{"formula": "trigonal BaMgZn₂Ga₂", "sg": "P-3m1, no. 164", "xc": "HSE06", "remark": "without LO-TO splitting", "highest-frequency Γ mode without LO–TO splitting [cm-1]": 202}
{"formula": "CoPt3", "sg": "Pm-3m", "case": "-1.5% biaxial strain in the (001) plane", "xc": "r²SCAN+rVV10", "D(E) averaged from about 0.2 eV below to about 0.2 eV above EF [states/eV per atom]": 0.799, "mean carrier speed at the Fermi energy [10⁵ m/s]": 4.202, "spin polarization P close to the Fermi level [%]": -11.82, "maximum site-projected spin moment [μB]": 2.256, "measured": "unstrained CoPt3 (Cu3Au type, Pm-3m): ordered moment = 1.64 μB (for Co, atomically ordered)"}
{"formula": "trigonal ScAgS₂", "sg": "P-3m1, no. 164", "xc": "PBEsol", "remark": "doubtful", "static dielectric constant ε0": 26.9}
{"formula": "SrZn2F6", "sg": "P-31m", "case": "-1% uniaxial strain along [1-100]", "xc": "PBEsol", "calculated bandgap [eV]": 4.61}